Calculated properties

wurtzite AlN [P63mc], interstitial N, charge 0, spin 1/2, about Cs symmetry, nucleus: N with 1 N at 1.36 Å and 2 Al at 1.83 to 1.84 Å, part of the defect and with the most spin | DD-PBE0 on HSE06 geometries | isotropic part of the nitrogen-14 hyperfine tensor: 19.3 MHz | dipolar hyperfine coupling T of ¹⁴N (A∥ = A_iso + 2T): 31.8 MHz | ¹⁴N NQCC: -5.11 MHz | local spin population from Voronoi analysis: 0.616 electrons
tetragonal GeSi3 [No. 115], Pt-on-Ge substitution, an ordered alloy | r2SCAN with HSE06 band edges (remark: such peaks were too low in GaN; this method missed its lab check on levels) | peak emission energy Eem for electron capture at charge +1 (if radiative): 0.53 eV
HfO2(-111) (monoclinic, chlorinated surface, 9.2 Cl/nm²), top Hf atom (originally bonded to 4 O and 3 Cl) carrying 2 OCH3 (the surface has 2 Cl fewer), 1.31 nm² cell | r2SCAN+rVV10 (remark: includes the strain of a crowded layer) | Bader net atomic charge (NAC) of Hf: 2.70 e | total ligand charge by Bader partitioning: -1.37 e | Δz(Hf), outward positive: -0.01 Å | shortest bond length between the Hf atom and the surface: 2.00 Å | remaining surface coordination of the Hf atom, ligands excluded: 5
Sc4NCl6 [Pbam], r2SCAN structure, axes c < a < b | PBEsol + Boltzmann transport with a constant relaxation time (remark: the same calculation in r2SCAN missed its lab check on Hall coefficients for a constant mean free path; so anisotropic that a polycrystal's value can lie far from the mean; numerically unsure, as it hardly conducts in one direction) | ordinary Hall coefficient for B ∥ a and ωcτ ≪ 1 at 295 K (RH < 0 for electrons): -46.6 ×10⁻¹⁰ m³/C | weak-field ordinary Hall coefficient at 295 K with the magnetic field along the b axis: -46.4 ×10⁻¹⁰ m³/C | normal Hall coefficient at 295 K in a weak magnetic field parallel to c (negative for n-type conduction): 77.5 ×10⁻¹⁰ m³/C | direction-averaged ordinary low-field Hall coefficient RH at 295 K (negative for electrons): -5.19 ×10⁻¹⁰ m³/C